Task: estimate the HSE06 with independent particles, at 653 nm result for corundum-type Mg4Ta2O9 [P-3c1, no. 165] (wavelength: 653).
Answer: refractive index n at 653 nm from the HSE06 band structure (below the direct band gap) 1.89 and birefringence Δn at 653 nm from the HSE06 band structure (for a photon energy below the direct gap) 0.054